Simulation summary

formula; system; theory; result
otherwise H-terminated Si(110); reaction BCl3(g) → BCl2* + Cl* (dissociative adsorption) at two bonded surface atoms (bare Si and bare Si), 1.25 nm² cell; r2SCAN+rVV10; "zero-point correction to the activation barrier (from the adsorbed state) -0.01 eV; zero-point correction to the transition-state energy (relative to the separated reactants) 0.00 eV; zero-point correction to the adsorption energy before reaction 0.01 eV; zero-point correction to the reaction energy (from the separated reactants to the product) 0.04 eV"
α-cristobalite SiO2(101) with 4.9 single silanols per nm²; etch step (*O)3SiBr + HCl(g) → (*O)3SiCl + HBr(g) (HCl replacing Br), 1.63 nm² cell; r2SCAN+rVV10; "zero-point correction to the activation barrier (from the adsorbed state) -0.08 eV; zero-point correction to the transition-state energy (relative to the separated reactants) -0.03 eV; zero-point correction to the adsorption energy before reaction 0.06 eV; zero-point correction to the reaction energy (from the separated reactants to the separated products) 0.00 eV"
clean Si(001)-2×1 whose outermost atomic layer is Ge; reaction SiH3CH3(g) → SiH2CH3* + H* (dissociative adsorption) at the two atoms of one dimer (bare Ge and bare Ge), 2.36 nm² cell; r2SCAN+rVV10; "zero-point correction to the activation barrier (from the adsorbed state) -0.04 eV; zero-point correction to the transition-state energy (relative to the separated reactants) -0.02 eV; zero-point correction to the adsorption energy before reaction 0.02 eV; zero-point correction to the reaction energy (from the separated reactants to the product) 0.03 eV"